Crystal; Symmetry; Case; Theory; Remark; ¹¹⁵In nuclear quadrupole coupling constant [MHz]; net spin within the atom's Voronoi cell [electrons]
bixbyite indium(III) oxide; Ia-3, no. 206; Si_{In}-Zn_{In} associate, charge +1, spin 1/2, on the In site with 6 O at a mean 2.19 Å and the In site with 6 O at a mean 2.19 Å, about C1 symmetry, nucleus: In with 6 O at 2.12 to 2.33 Å, 2.12 Å from the atom with the most spin; PBEsol on HSE06 geometries; a lower, rearranged state exists; -91.6; -0.006